Calculated properties

We ran DFT (r2SCAN) on Cs$_{2}$MoF$_{5}$ in No. 123 and found that its largest spin moment on one atom is 2.535 μB.
When SrCrF$_{6}$ in No. 166 is calculated with hybrid DFT (HSE06), the largest spin moment on one atom is 1.940 μB.
When Tl$_{2}$MnSnTe$_{4}$ in No. 121 (+1% biaxial strain in the (001) plane) is calculated with DFT (r2SCAN), the largest spin moment on one atom is 4.372 μB, the energy relative to the unstrained cell is 0.769 meV/atom and the mean in-plane stress, positive in tension is 0.413 GPa.
When KNp$_{2}$Se$_{6}$ in No. 71 is calculated with PBEsol+SOC, the largest spin moment on one atom is 2.855 μB and the largest orbital moment on one atom, in size is 2.682 μB.